1. TiSi2 (Cmcm, orthorhombic), dissolved Re, chemical potentials bounded by the elemental phases or spontaneous vacancy formation, competing compounds not considered: r2SCAN (remark: this method missed its lab check; this route is in doubt) Ti-rich equilibrium activation enthalpy of diffusion via V_Ti, with its most stable site as the zero of energy 8.85 eV, equilibrium Ea for Ti-vacancy-assisted diffusion from the ground-state site, Si-rich 5.85 eV
2. TiSi (Pnma), dissolved W, rich limits set by the pure elements or spontaneous vacancies, ignoring other compounds: PBEsol on r²SCAN geometries (remark: the same calculation in r2SCAN missed its lab check) Ti-rich equilibrium activation enthalpy of diffusion via V_Ti, with its most stable site as the zero of energy 7.29 eV, equilibrium Ea for Ti-vacancy-assisted diffusion from the ground-state site, Si-rich 5.58 eV
3. TiC (Fm-3m, cubic), dissolved Y, chemical potentials bounded by the elemental phases or spontaneous vacancy formation, competing compounds not considered: PBEsol on r²SCAN geometries (remark: the same calculation in r2SCAN missed its lab check; this route is in doubt) Ti-rich equilibrium activation enthalpy of diffusion via V_Ti, with its most stable site as the zero of energy 9.24 eV, equilibrium Ea for Ti-vacancy-assisted diffusion from the ground-state site, C-rich 8.57 eV
4. TiB2 (P6/mmm, hexagonal), dissolved Zn, chemical potentials bounded by the elemental phases or spontaneous vacancy formation, competing compounds not considered: RPBE on r²SCAN geometries (remark: the same calculation in r2SCAN missed its lab check; may not be converged with the cell's size; this route is in doubt) Ti-rich equilibrium activation enthalpy of diffusion via V_Ti, with its most stable site as the zero of energy 12.06 eV, equilibrium Ea for Ti-vacancy-assisted diffusion from the ground-state site, B-rich 6.74 eV
5. TiN (Fm-3m, cubic), dissolved Os, chemical potentials bounded by the elemental phases or spontaneous vacancy formation, competing compounds not considered: optB86b-vdW on r²SCAN geometries (remark: the same calculation in r2SCAN missed its lab check) Ti-rich equilibrium activation enthalpy of diffusion via V_Ti, with its most stable site as the zero of energy 5.81 eV, equilibrium Ea for N-vacancy-assisted diffusion from the ground-state site, Ti-rich 4.07 eV, equilibrium Ea for Ti-vacancy-assisted diffusion from the ground-state site, N-rich 3.29 eV, N-rich equilibrium activation enthalpy of diffusion via V_N, with its most stable site as the zero of energy 11.62 eV
6. RuTi (Pm-3m), dissolved Mg, rich limits set by the pure elements or spontaneous vacancies, ignoring other compounds: PBEsol on r²SCAN geometries (remark: the same calculation in r2SCAN missed its lab check; may not be converged with the cell's size; this route is in doubt) equilibrium Ea for Ti-vacancy-assisted diffusion from the ground-state site, Ru-rich 5.15 eV, Ti-rich equilibrium activation enthalpy of diffusion via V_Ti, with its most stable site as the zero of energy 6.99 eV